DFT results

We ran DFT-r2SCAN on an Ag_K× center in K₂AgCoH₆ (space group P3̄m1) (30-atom cell, from the pure elements) and found that its formation energy is 2.18 eV.